{"formula": "lithium nickel fluoride Li2Ni3F8", "sg": "P4_332", "case": "couplings: orders-hse06, transition: Curie, tesla: 5", "xc": "classical Monte Carlo in a field (on HSE06's couplings and r²SCAN+U's moments)", "maximum magnetic entropy change for a field change of 5 T [J/(kg K)]": 40.8, "peak magnitude of ΔSM per unit volume for μ₀ΔH = 5 T [mJ/(cm³ K)]": 158.6}